Within r²SCAN+rVV10, an inhibitor layer of trimethoxy(phenyl)silane (bound by SiPh(OMe)3 + H* → SiC8H11O2* + CH4O) on amorphous SiO2 surface with an OH density of 4.1 nm⁻² (cell footprint 1.45 nm²) (remark: this method missed its lab check on layers' densities and losses; one patch of a glass that a learned potential made; the slab has a lower form; this layer may not form) is found to have a saturation coverage (until sites run out or further molecules gain over 0.5 eV less than the first) of 2.1 molecules per nm².